{"compound": "TlBa2W2ReO12", "space_group": "No. 15", "method": "r²SCAN", "G-modulus [GPa]": 19, "modulus of elasticity in tension [GPa]": 49}
{"compound": "Sr4Ta4O13(O2)", "space_group": "No. 8", "method": "r2SCAN+rVV10", "E_f [eV atom⁻¹]": -3.19}
{"compound": "CsCo4O8(0001)", "space_group": "No. 194", "method": "r²SCAN", "surface formation energy [J m-2]": 0.28}
{"compound": "perovskite CaRhO3", "method": "r²SCAN", "largest atomic magnetic moment [μB]": 0.50, "magnetic polarization J [T]": 0.21, "Fermi-level spin polarization magnitude [%]": 100, "FM stabilisation energy against the most favourable competing order [meV per magnetic atom]": 28}
{"compound": "ZnBeS2", "space_group": "No. 122", "method": "r²SCAN", "K0 [GPa]": 87}
{"compound": "Pt2SnSb(11-20)", "space_group": "No. 187", "method": "r²SCAN", "surface formation energy [J m-2]": 0.96}
{"compound": "NaSr4GeSe4", "space_group": "No. 81", "method": "r2SCANh", "calculated minimum vertical gap between the valence and conduction bands [eV]": 1.88, "calculated band gap with SOC [eV]": 1.40, "ρ_calc [g cm⁻³]": 4.21, "ΔE vs. competing phases [meV/atom]": 53}
{"compound": "Sr2Fe2GeO7", "space_group": "No. 4", "method": "r2SCAN+U", "magnetic moment per atom [μ_B/atom]": 0.00}
{"compound": "CoRhGe2", "space_group": "Pmn21", "system": "(101) surface", "method": "RPBE", "RPBE molecular adsorption energy of H2 [eV]": -0.07}
{"compound": "orthorhombic bismuth orthovanadate(010)", "method": "the study of adsorption in HSE06+D4 (starting from r2SCAN's structures)", "energy of adsorption of OH from the D4-corrected HSE06 hybrid functional [eV]": 2.43}
{"compound": "K15In7Ir8O30", "space_group": "No. 12", "method": "HSE06", "calculated electronic band gap [eV]": 2.73}
{"compound": "BaZrP2", "space_group": "No. 166", "method": "PBEsol", "E_f [eV atom⁻¹]": -1.20}
{"compound": "WAl4Si2(100)", "space_group": "No. 63", "system": "slab: large", "method": "RPBE", "RPBE ΔE_ads(*Cl) [eV]": -1.36, "E_ads of OH (RPBE) [eV]": -1.25, "RPBE ΔΔE_ads (Cl − OH) [eV]": -0.11}
{"compound": "Ba4V2O8Te", "space_group": "No. 12", "method": "r²SCAN", "magnetic moment per atom [μ_B/atom]": 0.00}
{"compound": "Na3Ca12Bi4Se3Br9(100)", "space_group": "No. 223", "method": "r²SCAN", "surface formation energy [J m-2]": 0.34}
{"compound": "W3Te3Se", "space_group": "R-3", "system": "(10-11) surface", "method": "r²SCAN", "molecular H2 adsorption energy (DFT, r2SCAN) [eV]": -0.51}
{"compound": "NiIr2", "space_group": "No. 71", "system": "isolated Ta solute atom", "method": "r²SCAN", "enthalpy of solution of Ta [eV]": -2.23, "dissolution energy of tantalum at saturation [eV]": 0.77, "Ta solute misfit volume ΔV [Å3]": 3.0, "E_bind(Ta–vac) [eV]": -0.04}
{"compound": "ScZr3C3Br2(001)", "space_group": "No. 10", "method": "PBEsol", "surface formation energy [J m-2]": 0.01}
{"compound": "BeCdSn2P4(100)", "space_group": "No. 82", "method": "r²SCAN", "surface formation energy [J m-2]": 0.84}
{"compound": "NiCuAl2", "space_group": "No. 225", "method": "r²SCAN", "magnetic moment per atom [μ_B/atom]": 0.00}
{"compound": "rock-salt calcia", "method": "r²SCAN", "E_f [eV atom⁻¹]": -3.23, "expt.": "formation enthalpy = -152 kcal/mol (NaCl structure)"}
{"compound": "CsLi3Ba4As3(0001)", "space_group": "No. 187", "method": "r2SCAN+rVV10", "surface formation energy [J m-2]": 0.04}
{"compound": "Sn2(BF4)F3", "space_group": "No. 198", "method": "r2SCAN+rVV10", "magnetic moment per atom [μ_B/atom]": 0.00}
{"compound": "W2OsN(0001)", "space_group": "No. 187", "method": "r²SCAN", "surface formation energy [J m-2]": 2.66}